Simulation summary

According to r²SCAN, Na$_2$B$_2$F$_4$H$_4$ (space group C2, monoclinic) has a net spin moment of 0.0 Bohr magnetons per atom.

At the r2SCAN+U level, FeNi$_3$Li$_4$O$_8$ (space group R$\bar{3}$m, rhombohedral) shows a net spin moment of 0.1 Bohr magnetons per atom.

According to r2SCAN+rVV10, magnesium gallium selenide (space group P$\bar{3}$m1, trigonal) has a net spin moment of 0.0 Bohr magnetons per atom.

At the r²SCAN level, IrCrSe$_4$ (space group P2/m, monoclinic) shows a net spin moment of 0.3 Bohr magnetons per atom.

At the r²SCAN level, ScTaO4 (space group Pnc2) shows a net spin moment of 0.0 Bohr magnetons per atom.

At the r2SCAN+rVV10 level, In$_2$TeCl$_6$ (space group Fm$\bar{3}$m, cubic) shows a net spin moment of 0.0 Bohr magnetons per atom.

At the r²SCAN level, CdSr$_4$Ge$_3$ (space group Pmm2, orthorhombic) shows a net spin moment of 0.0 Bohr magnetons per atom.

According to optB86b-vdW, Ta$_3$Cu$_2$S$_6$ (space group Cmcm, orthorhombic) has a net spin moment of 0.0 Bohr magnetons per atom.